Simulation summary

compound & symmetry & theory & result \\
\hline
NaNiZr2F11 & #12 & r²SCAN+U & transport spin polarization for the optimal current direction 0.0 %; largest altermagnetic band splitting 0.00 eV; mean altermagnetic band splitting 0.000 eV \\
RbIrTaO6 & #44 & r²SCAN+rVV10 & transport spin polarization for the optimal current direction 0.0 %; largest altermagnetic band splitting 0.00 eV; mean altermagnetic band splitting 0.000 eV; energy gain of the most stable altermagnetic configuration over the lowest non-altermagnetic one -25.0 meV per magnetic atom \\
Sr2Pb2CuFeO6 & Pnc2 & r²SCAN+U & transport spin polarization for the optimal current direction 0.0 %; largest altermagnetic band splitting 0.00 eV; mean altermagnetic band splitting 0.000 eV; energy gain of the most stable altermagnetic configuration over the lowest non-altermagnetic one -2.2 meV per magnetic atom \\
ScNbFeB2 & Cmmm & r2SCAN & transport spin polarization for the optimal current direction 0.0 %; largest altermagnetic band splitting 0.00 eV; mean altermagnetic band splitting 0.000 eV; energy gain of the most stable altermagnetic configuration over the lowest non-altermagnetic one -28.5 meV per magnetic atom \\
ReCl5 (rhenium pentachloride) & #15 & r²SCAN+rVV10 & transport spin polarization for the optimal current direction 0.0 %; largest altermagnetic band splitting 0.00 eV; mean altermagnetic band splitting 0.000 eV; energy gain of the most stable altermagnetic configuration over the lowest non-altermagnetic one -10.3 meV per magnetic atom \\
CuO (cupric oxide) & #15 & r2SCAN & transport spin polarization for the optimal current direction 0.0 %; largest altermagnetic band splitting 0.00 eV; mean altermagnetic band splitting 0.000 eV; energy gain of the most stable altermagnetic configuration over the lowest non-altermagnetic one -5.2 meV per magnetic atom \\
FeVOF6 & #46 & r²SCAN+U & transport spin polarization for the optimal current direction 0.0 %; largest altermagnetic band splitting 0.00 eV; mean altermagnetic band splitting 0.000 eV; energy gain of the most stable altermagnetic configuration over the lowest non-altermagnetic one -0.7 meV per magnetic atom \\
orthorhombic vanadium(III) phosphate & #63 & r2SCAN & transport spin polarization for the optimal current direction 0.0 %; largest altermagnetic band splitting 0.00 eV; mean altermagnetic band splitting 0.000 eV; energy gain of the most stable altermagnetic configuration over the lowest non-altermagnetic one -3.9 meV per magnetic atom \\
Na4AgVCl8 & Cmmm & r²SCAN+rVV10 & transport spin polarization for the optimal current direction 0.0 %; largest altermagnetic band splitting 0.00 eV; mean altermagnetic band splitting 0.000 eV \\
LiMn2HS2 & I-4m2 & r2SCAN & transport spin polarization for the optimal current direction 0.0 %; largest altermagnetic band splitting 0.00 eV; mean altermagnetic band splitting 0.000 eV; energy gain of the most stable altermagnetic configuration over the lowest non-altermagnetic one -0.5 meV per magnetic atom \\
TlCuMnS2 & Cccm & r2SCAN & transport spin polarization for the optimal current direction 0.0 %; largest altermagnetic band splitting 0.00 eV; mean altermagnetic band splitting 0.000 eV \\
Li2Mn2OTe2 & #63 & r2SCAN & transport spin polarization for the optimal current direction 0.0 %; largest altermagnetic band splitting 0.00 eV; mean altermagnetic band splitting 0.000 eV; energy gain of the most stable altermagnetic configuration over the lowest non-altermagnetic one -5.0 meV per magnetic atom \\
Rb2Mn3Te4 & Ibam & r2SCAN & transport spin polarization for the optimal current direction 0.0 %; largest altermagnetic band splitting 0.00 eV; mean altermagnetic band splitting 0.000 eV; energy gain of the most stable altermagnetic configuration over the lowest non-altermagnetic one -106.6 meV per magnetic atom \\
NiTeO4 & #14 & r²SCAN+U & transport spin polarization for the optimal current direction 0.0 %; largest altermagnetic band splitting 0.00 eV; mean altermagnetic band splitting 0.000 eV; energy gain of the most stable altermagnetic configuration over the lowest non-altermagnetic one -4.9 meV per magnetic atom \\
BaCeMo2O6 & #4 & r²SCAN+U & transport spin polarization for the optimal current direction 0.0 %; largest altermagnetic band splitting 0.00 eV; mean altermagnetic band splitting 0.000 eV; energy gain of the most stable altermagnetic configuration over the lowest non-altermagnetic one 0.0 meV per magnetic atom \\
orthorhombic perovskite CaOsO3 & - & r2SCAN & transport spin polarization for the optimal current direction 0.0 %; largest altermagnetic band splitting 0.00 eV; mean altermagnetic band splitting 0.000 eV; energy gain of the most stable altermagnetic configuration over the lowest non-altermagnetic one -2.0 meV per magnetic atom \\
marcasite-type nickel diselenide & - & r2SCAN & transport spin polarization for the optimal current direction 0.0 %; largest altermagnetic band splitting 0.00 eV; mean altermagnetic band splitting 0.000 eV; energy gain of the most stable altermagnetic configuration over the lowest non-altermagnetic one -26.9 meV per magnetic atom \\
Cr2CoH5 & #107 & r2SCAN & transport spin polarization for the optimal current direction 0.0 %; largest altermagnetic band splitting 0.00 eV; mean altermagnetic band splitting 0.000 eV; energy gain of the most stable altermagnetic configuration over the lowest non-altermagnetic one -61.9 meV per magnetic atom \\
Fe2VO5 & #36 & r²SCAN+U & transport spin polarization for the optimal current direction 0.0 %; largest altermagnetic band splitting 0.00 eV; mean altermagnetic band splitting 0.000 eV; energy gain of the most stable altermagnetic configuration over the lowest non-altermagnetic one -54.4 meV per magnetic atom \\
CrTaO4 (chromium tantalate) & #109 & r²SCAN+U & transport spin polarization for the optimal current direction 0.0 %; largest altermagnetic band splitting 0.00 eV; mean altermagnetic band splitting 0.000 eV; energy gain of the most stable altermagnetic configuration over the lowest non-altermagnetic one -9.2 meV per magnetic atom \\
ScCrN2 & #12 & r²SCAN+rVV10 & transport spin polarization for the optimal current direction 0.0 %; largest altermagnetic band splitting 0.00 eV; mean altermagnetic band splitting 0.000 eV \\
KMnHO & #64 & r²SCAN+rVV10 & transport spin polarization for the optimal current direction 0.0 %; largest altermagnetic band splitting 0.00 eV; mean altermagnetic band splitting 0.000 eV; energy gain of the most stable altermagnetic configuration over the lowest non-altermagnetic one -132.6 meV per magnetic atom \\
elpasolite-type (NH4)2NaFeF6 & - & r2SCAN & transport spin polarization for the optimal current direction 0.0 %; largest altermagnetic band splitting 0.00 eV; mean altermagnetic band splitting 0.000 eV \\
Ba2SmMoO6 & #12 & r²SCAN+U & transport spin polarization for the optimal current direction 0.0 %; largest altermagnetic band splitting 0.00 eV; mean altermagnetic band splitting 0.000 eV \\